DFT results

Task: estimate the r2SCAN result for Ba3In2 [I4/mmm].
Answer: nearest neighbours (Ba–In) 3.64 Å

Q: What does r2SCAN+U give for orthorhombic Sn2CrSrF8 [Pmmm, no. 47]?
A: The nearest neighbours (Cr–F) is 2.07 Å, the nearest neighbours (Sn–F) is 2.27 Å and the nearest neighbours (Sr–F) is 2.48 Å.

Task: estimate the r2SCAN+rVV10 result for monoclinic IrCdCl6 [C2, no. 5].
Answer: nearest neighbours (Ir–Cl) 2.32 Å and nearest neighbours (Cd–Cl) 2.61 Å

Q: What does r2SCAN give for Sr3RhIn3Ge2 [P-62m]?
A: The nearest neighbours (Rh–In) is 2.92 Å, the nearest neighbours (In–Ge) is 2.94 Å and the nearest neighbours (Sr–Rh) is 3.10 Å.

Task: estimate the r2SCAN result for CaRuO3 [R-3c].
Answer: nearest neighbours (Ru–O) 1.98 Å and nearest neighbours (Ca–O) 2.29 Å

Task: estimate the r2SCAN result for monoclinic Cu2FeLa8 [C2/m, no. 12].
Answer: nearest neighbours (La–Fe) 2.69 Å and nearest neighbours (La–Cu) 2.91 Å

Task: estimate the r2SCAN result for hexagonal Fe13Y3B2 [P6/mmm, no. 191].
Answer: nearest neighbours (Fe–B) 2.10 Å, nearest neighbours (Fe–Fe) 2.48 Å, nearest neighbours (Y–B) 2.93 Å and nearest neighbours (Y–Fe) 2.93 Å

Q: What does r2SCAN+U give for TlSrPuBr6 [P-31c]?
A: The nearest neighbours (Pu–Br) is 2.89 Å, the nearest neighbours (Sr–Br) is 3.05 Å and the nearest neighbours (Tl–Br) is 3.35 Å.

Task: estimate the r2SCAN result for bcc Pd.
Answer: nearest neighbours (Pd–Pd) 2.69 Å

Q: What does r2SCAN give for orthorhombic Ti2Y [Cmcm, no. 63]?
A: The nearest neighbours (Ti–Ti) is 2.74 Å and the nearest neighbours (Y–Ti) is 3.21 Å.

Task: estimate the r2SCAN+U result for triclinic Fe5P6TeO24 [P1, no. 1].
Answer: nearest neighbours (P–O) 1.50 Å, nearest neighbours (Fe–O) 1.93 Å and nearest neighbours (Te–O) 2.05 Å

Task: estimate the r2SCAN result for trigonal CuAg2Cs3F9 [P-3m1, no. 164].
Answer: nearest neighbours (Cu–F) 1.95 Å, nearest neighbours (Ag–F) 2.23 Å and nearest neighbours (Cs–F) 3.05 Å

Task: estimate the r2SCAN result for cubic InZn2 [Fd-3m, no. 227].
Answer: nearest neighbours (Zn–Zn) 2.68 Å and nearest neighbours (Zn–In) 3.14 Å

Q: What does r2SCAN give for monoclinic NbPrRa2O6 [C2/m, no. 12]?
A: The nearest neighbours (Nb–O) is 2.01 Å, the nearest neighbours (Pr–O) is 2.38 Å and the nearest neighbours (Ra–O) is 2.88 Å.

Q: What does r2SCAN+U+rVV10 give for RbAgNiCl6 [P312]?
A: The nearest neighbours (Ni–Cl) is 2.40 Å, the nearest neighbours (Ag–Cl) is 2.50 Å and the nearest neighbours (Rb–Cl) is 3.23 Å.

Q: What does r2SCAN+rVV10 give for tetragonal Tl2CdGePo4 [I-42m, no. 121]?
A: The nearest neighbours (Ge–Po) is 2.73 Å, the nearest neighbours (Cd–Po) is 2.94 Å and the nearest neighbours (Tl–Po) is 3.56 Å.

Q: What does r2SCAN+rVV10 give for cubic Bi4Ca12N3S [Im-3m, no. 229]?
A: The nearest neighbours (Ca–N) is 2.30 Å, the nearest neighbours (Ca–S) is 2.68 Å and the nearest neighbours (Ca–Bi) is 3.52 Å.

Q: What does r2SCAN give for monoclinic In2SrGe [P2_1/m, no. 11]?
A: The nearest neighbours (In–Ge) is 2.72 Å and the nearest neighbours (Sr–In) is 3.37 Å.

Task: estimate the r2SCAN result for Ba3CaAu4 [P4/mmm].
Answer: nearest neighbours (Au–Au) 3.03 Å, nearest neighbours (Ca–Au) 3.15 Å and nearest neighbours (Ba–Au) 3.42 Å

Task: estimate the r2SCAN+rVV10 result for C10H20O2 [P21].
Answer: nearest neighbours (H–O) 0.99 Å and nearest neighbours (C–H) 1.09 Å

Task: estimate the r2SCAN result for tetragonal GaIn4Ba2Ge3 [P-4m2, no. 115].
Answer: nearest neighbours (In–Ge) 2.73 Å, nearest neighbours (In–Ga) 2.83 Å and nearest neighbours (Ba–Ga) 3.57 Å

Task: estimate the r2SCAN+U+rVV10 result for trigonal VYKCl6 [P-31c, no. 163].
Answer: nearest neighbours (V–Cl) 2.51 Å, nearest neighbours (Y–Cl) 2.64 Å and nearest neighbours (K–Cl) 3.07 Å

Task: estimate the r2SCAN result for monoclinic LiP2 [P2_1/c, no. 14].
Answer: nearest neighbours (P–P) 2.19 Å and nearest neighbours (Li–P) 2.49 Å

Task: estimate the r2SCAN result for SrCaCuS3 [Cmcm].
Answer: nearest neighbours (Cu–S) 2.28 Å, nearest neighbours (Ca–S) 2.79 Å and nearest neighbours (Sr–S) 3.02 Å

Task: estimate the r2SCAN result for orthorhombic Pt3Ca4Ge [Pmm2, no. 25].
Answer: nearest neighbours (Pt–Ge) 2.47 Å, nearest neighbours (Pt–Pt) 2.74 Å and nearest neighbours (Ca–Pt) 2.87 Å

Q: What does r2SCAN give for BaIr2Sn2 [I4/mmm]?
A: The nearest neighbours (Ir–Ir) is 2.50 Å, the nearest neighbours (Ir–Sn) is 2.74 Å and the nearest neighbours (Ba–Ir) is 3.49 Å.

Q: What does r2SCAN+rVV10 give for trigonal Mg2LiCs3Cl8 [P-3m1, no. 164]?
A: The nearest neighbours (Mg–Cl) is 2.28 Å, the nearest neighbours (Li–Cl) is 2.60 Å and the nearest neighbours (Cs–Cl) is 3.29 Å.

Task: estimate the r2SCAN+rVV10 result for monoclinic C10H17N3O5S [P2_1, no. 4].
Answer: nearest neighbours (H–O) 0.97 Å, nearest neighbours (H–N) 1.01 Å, nearest neighbours (C–H) 1.08 Å, nearest neighbours (C–N) 1.30 Å, nearest neighbours (C–O) 1.34 Å and nearest neighbours (C–C) 1.38 Å

Task: estimate the r2SCAN result for orthorhombic Zn2Pt2Hf [Fddd, no. 70].
Answer: nearest neighbours (Zn–Zn) 2.55 Å, nearest neighbours (Pt–Zn) 2.57 Å and nearest neighbours (Hf–Pt) 2.73 Å

Q: What does r2SCAN+rVV10 give for triclinic NbAgS3 [P-1, no. 2]?
A: The nearest neighbours (Nb–S) is 2.45 Å and the nearest neighbours (Ag–S) is 2.53 Å.

Task: estimate the r2SCAN+rVV10 result for PuICl [C2/m].
Answer: nearest neighbours (Pu–Cl) 2.82 Å and nearest neighbours (Pu–I) 3.15 Å

Task: estimate the r2SCAN result for Ni5As4 [C2/m].
Answer: nearest neighbours (Ni–As) 2.29 Å